Simulation summary

We ran DFT (r2SCAN) on a (110)-oriented surface of diamond cubic Si (space group Fd-3m) and found that its specific surface energy is 1.73 J m⁻². Measurements on it find a surface energy of 1.81 J/m² (single crystal, (110) face, double cantilever beam).
When a (001)-oriented surface of monoclinic NiV<sub>2</sub>O<sub>6</sub> (space group C2/m) is calculated with r2SCAN+U, the specific surface energy is 0.48 J m⁻².
When a (10-1)-oriented surface of monoclinic CaLaN<sub>3</sub> (space group Cm) is calculated with DFT (r2SCAN), the specific surface energy is 0.68 J m⁻².
When a (110)-oriented surface of tetragonal Mg<sub>4</sub>Po<sub>3</sub>Se (space group I-42m) is calculated with DFT (r2SCAN), the specific surface energy is 0.34 J m⁻².
When a (02-21)-oriented surface of rhombohedral HgCdSeS (space group R3m) is calculated with r2SCAN+rVV10, the specific surface energy is 0.50 J m⁻².
When the (01-18) surface of HfV2C2 (space group R-3m) is calculated with DFT (r2SCAN), the specific surface energy is 2.25 J m⁻².
When a (110)-oriented surface of monoclinic Li<sub>3</sub>CuGa<sub>4</sub>Si<sub>8</sub>O<sub>24</sub> (space group C2) is calculated with DFT (r2SCAN), the specific surface energy is 0.84 J m⁻².
We ran DFT (r2SCAN) on the (01-18) surface of Ta9C2N7 (space group R-3m) and found that its specific surface energy is 2.74 J m⁻².
We ran r2SCAN+rVV10 on a (1-11)-oriented surface of triclinic Hg<sub>10</sub>GeTcSe<sub>4</sub>S<sub>8</sub> (space group P1) (remark: perhaps lowered by a distortion) and found that its specific surface energy is 0.29 J m⁻².
When a (110)-oriented surface of monoclinic InAlI<sub>3</sub> (space group P2<sub>1</sub>/c) is calculated with DFT (r2SCAN), the specific surface energy is 0.05 J m⁻².
When a (021)-oriented surface of orthorhombic ordered Mg<sub>0.75</sub>Cd<sub>0.25</sub>O (space group Cmmm) is calculated with DFT (r2SCAN), the specific surface energy is 0.87 J m⁻².
We ran DFT (r2SCAN) on a (001)-oriented surface of orthorhombic CsRbSn<sub>2</sub>P<sub>2</sub> (space group Pmc2<sub>1</sub>) and found that its specific surface energy is 0.26 J m⁻².
We ran DFT (r2SCAN) on a (013)-oriented surface of monoclinic Pt<sub>2</sub>GaSi (space group P2<sub>1</sub>/m) and found that its specific surface energy is 1.50 J m⁻².
When a (11-20)-oriented surface of trigonal TiNbMo (space group P3m1) is calculated with DFT (r2SCAN), the specific surface energy is 2.36 J m⁻².
When a (112)-oriented surface of tetragonal CsNbN<sub>2</sub> (space group I-42d) is calculated with DFT (r2SCAN) (remark: may be polar), the specific surface energy is 1.36 J m⁻².
We ran DFT (r2SCAN) on a (01-15)-oriented surface of rhombohedral Zr<sub>2</sub>IrAl<sub>3</sub> (space group R-3m) and found that its specific surface energy is 2.06 J m⁻².